First-principles data

crystal	space group	theory	result
Na4TcO5	P-1, #2	DFT-HSE06	maximum magnitude of the atomic-sphere moment μ(Tc) 0.51 μB; maximum magnitude of the atomic-sphere moment μ(O) 0.11 μB
MgInAlO4	P4122	DFT-r2SCAN	magnitude of CQ(In) 117 MHz; highest In NQR frequency 19.3 MHz; EFG Vzz (Al) -0.43 ×10²¹ V/m²; asymmetry parameter η of the Al EFG tensor 0.54; magnitude of CQ(Al) 1.53 MHz; highest Al NQR frequency 0.437 MHz